Simulation summary

At the r²SCAN+rVV10 level, the etch step *AlF + *NH + HF(g) + HF(g) → *AlF-F + *NH-H + HF(g) (HF splitting its H-F bond over AlF and NH, with a second HF as the proton's relay) on AlN(10-10) with all outermost Al and N atoms singly capped by F and H respectively (lateral cell size: 0.93 nm²) shows a Al-F distance at the transition state (a bond that the reaction forms) of 1.82 Å, a F-H distance at the transition state (a bond that the reaction forms) of 1.13 Å, a N-H distance at the transition state (a bond that the reaction forms) of 1.33 Å, a F-H distance at the transition state (a bond that the reaction breaks, shorter of two) of 1.16 Å, a F-H distance at the transition state (a bond that the reaction breaks, longer of two) of 1.18 Å and a lower bound on the imaginary frequency of the transition state of 937 1/cm.

According to r²SCAN+rVV10, the etch step *AlF + *F → AlF2(g) (the Al is an adatom, and takes F from the terrace) on RuAl(110) with a terrace F coverage of 4.0 nm⁻² (in-plane supercell area: 1.00 nm2) (remark: r2SCAN+rVV10's magnetism here may be an artefact) has an Al-F separation at the saddle point (bond formed in the reaction) of 2.72 Å, a Ru-F separation at the saddle point (bond broken in the reaction) of 2.69 Å and a lower bound on the imaginary frequency of the transition state of 141 1/cm.

At the r²SCAN+rVV10 level, the etch step *AlF2 + *O + HF(g) + HF(g) → *AlF2-F + *O-H + HF(g) (HF splitting its H-F bond over AlF2 and O, with a second HF as the proton's relay) on a-Al<sub>2</sub>O<sub>3</sub> surface at a coverage of 7.2 F nm⁻² (initial coordination shell of the Al atom at the site: 2 F at 1.65 and 1.72 Å, 2 O at 1.79 and 1.82 Å, supercell area 1.11 nm²) (remark: one patch of a glass that a learned potential made; one site of one small amorphous model; the surface is metastable, as it has a lower form) shows a Al-F distance at the transition state (a bond that the reaction forms) of 2.05 Å, a F-H distance at the transition state (a bond that the reaction forms) of 1.53 Å, a O-H distance at the transition state (a bond that the reaction forms) of 2.11 Å, a F-H distance at the transition state (a bond that the reaction breaks, shorter of two) of 0.95 Å, a F-H distance at the transition state (a bond that the reaction breaks, longer of two) of 0.97 Å and a lower bound on the imaginary frequency of the transition state of 398 1/cm.

According to r²SCAN+rVV10, the etch step *AlF2 + *F → AlF3(g) (the Al is an adatom, and takes F from the terrace) on Al(111) with a terrace F coverage of 3.6 nm⁻² (in-plane supercell area: 1.10 nm2) has an Al-F separation at the saddle point (bond formed in the reaction) of 2.76 Å, an Al-F separation at the saddle point (bond broken in the reaction) of 1.70 Å and a lower bound on the imaginary frequency of the transition state of 103 1/cm.